Simulation summary

Np2O5S2Ti2 [#139] | r²SCAN | electrons per atom (filled shells, O 2p) 4.8 | band centre from the valence band top (filled shells, O 2p) -5.35 eV | electrons per atom (filled shells, S 3p) 4.5 | band centre from the valence band top (filled shells, S 3p) -3.25 eV
Au6Ba2PdPt [#12] | r²SCAN | mean Bader charge (Ba) 1.45 e | mean Bader charge (Pd) -0.21 e | mean Bader charge (Pt) -0.44 e | mean Bader charge (Au) -0.37 e
Ba2SrGa2Si2 [Immm] | r²SCAN | resistivity times mean free path along worst axis 435 ×10⁻¹⁶ Ω m²
CsO6Po2 [#227] | r²SCAN | plasma frequency 1.31 eV | rms Fermi velocity 5.06 ×10⁵ m/s | resistivity times mean free path 153 ×10⁻¹⁶ Ω m²